Simulation summary

Formula, Symmetry, System, Theory, Remark, Result
ScAl2Te4, Imma, -, BLYP, -, electronic density of states near the Fermi level (within about 0.4 eV) 0.407 states/eV per atom
La3InSn3, P-1, "neutral La vacancy (7-fold site), 28-atom cell", HSE06, -, electronic density of states near the Fermi level (within about 0.4 eV) 0.487 states/eV per atom
Ti4VAl2C3, R3m, -, vdW-DF2, -, electronic density of states near the Fermi level (within about 0.4 eV) 0.433 states/eV per atom
V2W, Fd-3m, -, rev-vdW-DF2, -, electronic density of states near the Fermi level (within about 0.4 eV) 0.694 states/eV per atom
Ta2W2S7Se, Cm, "phosphorus dopant on a sulfur site (site 7 of 7), 1 in 21", rVV10, -, electronic density of states near the Fermi level (within about 0.4 eV) 0.373 states/eV per atom
Nb3AlC2N2, P3m1, "neutral nitrogen monovacancy (next to 1 Al and 3 Nb), 32-atom cell", SCAN, -, electronic density of states near the Fermi level (within about 0.4 eV) 0.384 states/eV per atom
SrLa2Bi9, P4/mmm, "Ge substituting for Bi (site 2 of 4), 1 in 18", r²SCAN, -, electronic density of states near the Fermi level (within about 0.4 eV) 0.528 states/eV per atom
SnSi7, P21/m, -, HISS, -, electronic density of states near the Fermi level (within about 0.4 eV) 0.091 states/eV per atom
ZrGa2Al, I-4m2, -, HSE06, -, electronic density of states near the Fermi level (within about 0.4 eV) 0.242 states/eV per atom
ZrCo4Pd, F-43m, "platinum dopant on a cobalt site, 1 in 16", PBEsol, -, electronic density of states near the Fermi level (within about 0.4 eV) 1.263 states/eV per atom; spin polarization ratio near the Fermi energy -65.40 %; total spin magnetic moment of the cell 20.88 μ_B; maximum local spin moment 1.507 μ_B
RuCu3Zn4, P4/mmm, -, OFR2, -, electronic density of states near the Fermi level (within about 0.4 eV) 0.371 states/eV per atom
TiFe4In, F-43m, "tungsten dopant on a titanium site, 1 in 4", rVV10, doubtful, electronic density of states near the Fermi level (within about 0.4 eV) 0.843 states/eV per atom; spin polarization ratio near the Fermi energy -3.07 %; total spin magnetic moment of the cell 25.59 μ_B; maximum local spin moment 1.886 μ_B
SbAs, Imm2, -, revTPSS, doubtful, electronic density of states near the Fermi level (within about 0.4 eV) 0.144 states/eV per atom
TaMo2ReSe8, Pmm2, -, PBEsol, -, electronic density of states near the Fermi level (within about 0.4 eV) 0.429 states/eV per atom; maximum local spin moment 0.000 μ_B
BaCuSi, P-6m2, "Pd substituting for Cu, 1 in 12", MS0, -, electronic density of states near the Fermi level (within about 0.4 eV) 0.658 states/eV per atom
L12 MnNi3, Pm-3m, "chromium dopant on a nickel site, 1 in 24", r²SCAN, -, electronic density of states near the Fermi level (within about 0.4 eV) 0.703 states/eV per atom; spin polarization ratio near the Fermi energy -13.48 %; maximum local spin moment 3.619 μ_B